PdNiSi4 (R-3m) | HSE06 hybrid DFT | bulk elastic modulus: 149 GPa
LiNbO3-type ZnTiO3 (R3c), +3% biaxial strain in the (0001) plane | rigid-ion Morse (force field) | atomic volume: 10.5 Å³ per atom